Compound & Case & Method & Remark & Quadrupole coupling C_Q of ⁷¹Ga [MHz] & Field-gradient asymmetry η \\
\hline
amorphous oxide of In and Ga in the atomic ratio 1:2 & Ga atom (bonded to 6 O; 3.81 Å from the defect) at an O vacancy (charge +2; the missing O was bonded to 2 Ga; nearest metals Ga at 1.9 Å, Ga at 2.7 Å, Ga at 2.8 Å, In at 2.8 Å and Ga at 3.1 Å) & r2SCAN & such values missed their lab check; a learned potential made the glass & -29.0 & 0.34 \\